Computed values

Within HSE06, the Fe$_{Ga}$–Cd$_{Ga}$ complex in α-gallium nitride (charge -1, spin 5/2, about Cs symmetry, nucleus: Cd with 4 N at 2.17 to 2.19 Å, part of the defect, 3.19 Å from the atom with the most spin) (remark: the isotropic part lacks core polarization) is found to have an isotropic ¹¹¹Cd hyperfine coupling a of -3.36 MHz and an axial ¹¹¹Cd hyperfine coupling b (A∥ = a + 2b) of -1.67 MHz.